Simulation summary

Task: estimate the WC result for a 2D sheet of GeIn₂Te₄ (remark: doubtful).
Answer: electronic DOS in a window of about ±0.2 eV centered on the Fermi energy 0.204 states/eV per atom

Task: estimate the GGA-PBEsol result for Ga₃NPAs (P3m1).
Answer: ΔHf -0.18 eV/atom

Task: estimate the GGA-PBEsol result for FePt2Ni (Pmmm).
Answer: magnetic moment 1.02 μB per atom

Q: What does GGA-PBEsol give for CsAgF₃ (I4/mcm)?
A: The electronic DOS in a window of about ±0.2 eV centered on the Fermi energy is 0.209 states/eV per atom.

Q: What does r2SCAN+SOC give for Zr₂CSi (Pmmn) (remark: doubtful: it includes the strain energy of another functional's geometry)?
A: The ΔHf is -0.76 eV/atom.

Task: estimate the MACE-MPA-0 (machine-learned potential) result for Co₂TiAg (Pmm2).
Answer: lowest ω_opt(Γ) (< 0 if imaginary) 61.88 cm^-1

Q: What does GGA-PBE give for zabuyelite (Li2CO3) (C2/c) (-0.75% biaxial strain in the (100) plane)?
A: The ε(0) is 5.4.
Experimentally, unstrained Li2CO3 (C2/c) has a static permittivity of 4.9 (291 K, at 0.2 MHz).

Q: What does PBE+D3(BJ) give for WMoS₄ (P6̄m2) (remark: without LO-TO splitting)?
A: The highest phonon wavenumber at q = 0 (without LO–TO splitting) is 467 cm^-1.

Q: What does GGA-PBE give for a 2D sheet of Sn₂S₂SeTe (remark: doubtful: the cells may differ in a second way, such as a distortion that only some of them made, so their differences needn't come from the stated change)?
A: The ΔHf is -0.24 eV/atom.

Q: What does DFT-LDA give for half-Heusler ErNiSb (F4̄3m) (biaxially strained by -0.75% in the (001) plane) (remark: doubtful)?
A: The electronic DOS in a window of about ±0.2 eV centered on the Fermi energy is 3.960 states/eV per atom.

Task: estimate the GGA-PBE result for a 2D sheet of CoCl₂ (uniaxial strain εyy = +2%, y in-plane and ⊥ shortest lattice vector).
Answer: magnetic moment 1.00 μB per atom

Q: What does rVV10 give for HfTi₃Si₄ (Pmmm)?
A: The calculated energy band gap is 0.00 eV.

Task: estimate the r²SCAN result for Al3As2Sb (I-4m2) (+2% biaxial strain in the (001) plane).
Answer: calculated min. direct gap 1.542 eV

Task: estimate the r²SCAN result for Zn2STe (R3m) (+1.5% uniaxial strain along [0001]).
Answer: lowest ω_opt(Γ) (< 0 if imaginary) 56.38 cm^-1

Q: What does r²SCAN give for PtAl (P4/mmm) (cell parameters taken from PtFe)?
A: The electronic DOS in a window of about ±0.4 eV centered on the Fermi energy is 0.260 states/eV per atom.

Task: estimate the GGA-PBE result for a 2D sheet of BiSb₃S₃Te₃ (biaxial strain ε∥ = +3%).
Answer: calculated min. direct gap 0.959 eV